Computed values

We ran PBEsol on V_Cl⁰ in Cl6CsInZn (P312) (27-atom cell, from the pure elements) and found that its defect formation energy is 2.7 eV.
We ran LDA on a neutral Se vacancy in K2HgSnSe4 (I-42m) (32-atom cell, from the pure elements) (remark: doubtful: it includes the strain energy of another functional's geometry) and found that its defect formation energy is 1.3 eV.
We ran AM05 on V_Ba⁰ in Ba3Cr2S6 (R-3c) (44-atom cell, from the pure elements) (remark: not the ground state; doubtful: it includes the strain energy of another functional's geometry) and found that its defect formation energy is 5.2 eV.
When a neutral La vacancy in CaLaAgSe3 (Cmcm) (36-atom cell, from the pure elements) is calculated with PET-OMat-S (machine-learned potential) (remark: doubtful: the cell's symmetry or starting geometry may have kept it from a lower structure), the defect formation energy is 7.0 eV.
We ran r2SCAN+SOC on Ge_i⁰ in CGe5Si2 (Cmm2) (32-atom cell, from the pure elements) (remark: doubtful: it includes the strain energy of another functional's geometry) and found that its defect formation energy is 2.5 eV.
We ran r2SCAN on a neutral S vacancy (site 1 of 7) in Cd7HgS7Se (R3m) (48-atom cell, from the pure elements) and found that its defect formation energy is 3.1 eV.
When a neutral Ni vacancy (next to 4 Co, 5 Ge and 4 Ni) in CoNiGe (Pmc21) (24-atom cell, from the pure elements) is calculated with PBEsol, the defect formation energy is 0.6 eV.
We ran r2SCAN on a neutral H interstitial in Hf6PtAl2 (P-62m) (27-atom cell, from the pure elements) and found that its defect formation energy is -0.8 eV.
We ran PET-OMat-S (machine-learned potential) on N_C⁰ in C6FeMn2N6 (P-31m) (30-atom cell, from the pure elements) and found that its defect formation energy is 0.2 eV.
We ran HSE06 on v_V⁰ in Si4TiV (C2/m) (36-atom cell, from the pure elements) (remark: doubtful: it includes the strain energy of another functional's geometry) and found that its defect formation energy is 1.7 eV.
When V_C⁰ in C2SbSc3 (P63/mmc) (36-atom cell, from the pure elements) is calculated with PET-OMat-S (machine-learned potential), the defect formation energy is 0.2 eV.
When V_Pt⁰ in Nb2PtSi2 (C2/m) (30-atom cell, from the pure elements) is calculated with PBEsol, the defect formation energy is 1.7 eV.
We ran PBEsol on V_Ni⁰ in MoNiRu2 (P4/mmm) (32-atom cell, from the pure elements) and found that its defect formation energy is 3.1 eV.
When V_Br⁰ (3-fold site) in Br5Cs2ITh (I4mm) (36-atom cell, from the pure elements) is calculated with HSE06, the defect formation energy is 3.9 eV.
We ran r2SCAN on Rh_Sc⁰ (14-fold site) in RhSc6Te2 (P31m) (27-atom cell, from the pure elements) and found that its defect formation energy is 0.1 eV.
We ran PET-MAD-S 1.6 (machine-learned potential) on a neutral S vacancy (5-fold site) in Ca3Y3AgS8 (R-3m) (30-atom cell, from the pure elements) and found that its defect formation energy is 3.8 eV.
We ran MACE-MPA-0 (machine-learned potential) on a neutral Zn vacancy in Au5Ag4Zn4 (P-1) (26-atom cell, from the pure elements) and found that its defect formation energy is 0.8 eV.
We ran PBEsol on V_Zr⁰ (next to 12 Zr) in AgAuZr6 (I4/mmm) (32-atom cell, from the pure elements) and found that its defect formation energy is 3.1 eV.
When V_O⁰ in GaOPS3 (P1) (36-atom cell, from the pure elements) is calculated with r2SCAN, the defect formation energy is 3.8 eV.
When V_O⁰ (next to 1 Sb) in O6Sb2U (C2/m) (36-atom cell, from the pure elements) is calculated with rVV10, the defect formation energy is 3.7 eV.
When a neutral H interstitial in Zr6AuBi2 (P31m) (27-atom cell, from the pure elements) is calculated with HSE06 (remark: doubtful: it includes the strain energy of another functional's geometry), the defect formation energy is -0.6 eV.
When V_Hg⁰ (site 4 of 7) in Hg7Se3Te4 (Cm) (42-atom cell, from the pure elements) is calculated with HSE06 (remark: doubtful: it includes the strain energy of another functional's geometry), the defect formation energy is 2.3 eV.
When Sn_Au⁰ in AuNa2Sn3 (P63/mmc) (24-atom cell, from the pure elements) is calculated with r2SCAN+SOC (remark: doubtful: it includes the strain energy of another functional's geometry), the defect formation energy is 1.4 eV.
We ran HSE06 on a neutral La vacancy in CsCl-type LaIn (Pm-3m) (32-atom cell, In-rich) (remark: doubtful: it includes the strain energy of another functional's geometry) and found that its defect formation energy is 0.9 eV.